## Y2TiNb3N8 (space group No. 8), (11-1) face
DFT (r2SCAN) results
specific surface energy: 1.67 J/m^2

## GeP (germanium phosphide) (space group No. 160)
DFT (r2SCAN) results
net spin moment: 0.00 μ_B/atom